Calculations on an In atom (bonded to 5 O at 2.03 to 2.22 Å) in amorphous indium gallium zinc oxide with an atomic ratio of In:Ga:Zn = 4:2:3 (undefected host, quenched structure no. 5) with LAK on r²SCAN geometries (remark: such values missed their lab check, which had only other elements; a learned potential made the glass) yield a ¹¹⁵In NQCC (C_Q) of 299 MHz.